crystal	symmetry	functional	remark	ΔE$_{mix}$ vs. Fm$\bar{3}$m Tl$_2$AgTiF$_6$ and Fm$\bar{3}$m Cs$_2$AgTiF$_6$ [meV/atom]
CsTlAgTiF6	F-43m	LDA	doubtful: it includes the strain energy of another functional's geometry	4.639